Calculated properties

When O-site Te in corundum (Al₂O₃) (net spin 0 μB at charge +4 and 1 μB at charge +3) is calculated with HSE06 (remark: it has rearranged away from the named sites; one charge is never the lowest (negative U); an unsure charge correction; from an extrapolated curve; such barriers missed their lab check, and real ones can be far lower), the height of the crossing point above the initial-state minimum in the configuration coordinate diagram, electron capture at q = +4 is 1.72 eV. We ran r2SCAN on C-site S next to interstitial N in 4H-SiC (space group #186) (on the hexagonal site of C, net spin 1 μB at charge 0 and 0 μB at charge -1, in a metastable form at charge 0) (remark: one charge is never the lowest (negative U); from an extrapolated curve; such barriers missed their lab check, and real ones can be far lower) and found that its height of the crossing point above the initial-state minimum in the configuration coordinate diagram, electron capture at q = 0 is 0.26 eV. When a C substitutional next to a S substitutional in c-Si (net spin 1 μB at charge +1 and 0 μB at charge 0) is calculated with DD-r2SCAN (remark: from an extrapolated curve; such barriers missed their lab check, and real ones can be far lower), the classical hole capture barrier at charge 0 from the configuration coordinate diagram is 0.34 eV. We ran r2SCAN on O-site S in ordered Hf₀.₅Zr₀.₅O₂ (space group #7) (on the O site with 2 Hf + 1 Zr neighbours at a mean 2.11 Å, net spin 1 μB at charge +3 and 0 μB at charge +2, in a metastable form at charge +2) (remark: one charge is never the lowest (negative U); the host also self-traps holes; from an extrapolated curve; such barriers missed their lab check, and real ones can be far lower) and found that its classical hole capture barrier at charge +2 from the configuration coordinate diagram is 0.23 eV and its Marcus hole-capture barrier, q = +2 is 0.26 eV.